| Compound | Symmetry | Theory | Result |
|---|---|---|---|
| Al<sub>7</sub>Cu | Fm-3m, no. 225 | r²SCAN | bare plasma frequency ω<sub>pl</sub> 8.03 eV; √⟨v_F²⟩ 10.7 ×10⁵ m/s; resistivity–mean free path product (ρλ) 8.59 ×10⁻¹⁶ Ω m² |
| AgLaZn<sub>2</sub> | Fm-3m, no. 225 | r²SCAN | bare plasma frequency ω<sub>pl</sub> 3.55 eV; √⟨v_F²⟩ 5.19 ×10⁵ m/s; resistivity–mean free path product (ρλ) 21.6 ×10⁻¹⁶ Ω m² |
| Fe3Si | I4/mmm | r²SCAN | bare plasma frequency ω<sub>pl</sub> 3.86 eV; √⟨v_F²⟩ 4.06 ×10⁵ m/s; resistivity–mean free path product (ρλ) 15.1 ×10⁻¹⁶ Ω m²; min. plasma freq. 3.19 eV; ω<sub>p</sub>,max 4.16 eV; ρ<sub>0λ</sub> along the best axis 13.2 ×10⁻¹⁶ Ω m² |
| V4C2PS | P-6m2 | r²SCAN | bare plasma frequency ω<sub>pl</sub> 3.99 eV; √⟨v_F²⟩ 3.55 ×10⁵ m/s; resistivity–mean free path product (ρλ) 11.5 ×10⁻¹⁶ Ω m²; min. plasma freq. 3.87 eV; ω<sub>p</sub>,max 4.05 eV; ρ<sub>0λ</sub> along the best axis 11.0 ×10⁻¹⁶ Ω m² |
| AuIn<sub>2</sub>Nb | P4/mmm, no. 123 | r²SCAN | bare plasma frequency ω<sub>pl</sub> 4.24 eV; √⟨v_F²⟩ 7.34 ×10⁵ m/s; resistivity–mean free path product (ρλ) 22.2 ×10⁻¹⁶ Ω m²; min. plasma freq. 4.22 eV; ω<sub>p</sub>,max 4.25 eV; ρ<sub>0λ</sub> along the best axis 21.6 ×10⁻¹⁶ Ω m² |
| F<sub>12</sub>SrTl<sub>2</sub>V<sub>3</sub> | C2/m, no. 12 | r2SCAN+U | bare plasma frequency ω<sub>pl</sub> 0.75 eV; √⟨v_F²⟩ 1.45 ×10⁵ m/s; resistivity–mean free path product (ρλ) 152 ×10⁻¹⁶ Ω m²; min. plasma freq. 0.03 eV; ω<sub>p</sub>,max 1.30 eV; ρ<sub>0λ</sub> along the best axis 51.5 ×10⁻¹⁶ Ω m² |
| Ba<sub>2</sub>F<sub>5</sub> | Ibam, no. 72 | r²SCAN | bare plasma frequency ω<sub>pl</sub> 1.80 eV; √⟨v_F²⟩ 4.04 ×10⁵ m/s; resistivity–mean free path product (ρλ) 61.9 ×10⁻¹⁶ Ω m²; min. plasma freq. 0.10 eV; ω<sub>p</sub>,max 3.10 eV; ρ<sub>0λ</sub> along the best axis 20.8 ×10⁻¹⁶ Ω m² |
| K<sub>3</sub>O<sub>8</sub>RuTl<sub>3</sub> | C2/m, no. 12 | r²SCAN | bare plasma frequency ω<sub>pl</sub> 1.53 eV; √⟨v_F²⟩ 3.76 ×10⁵ m/s; resistivity–mean free path product (ρλ) 80.4 ×10⁻¹⁶ Ω m²; min. plasma freq. 0.01 eV; ω<sub>p</sub>,max 2.26 eV; ρ<sub>0λ</sub> along the best axis 37.1 ×10⁻¹⁶ Ω m² |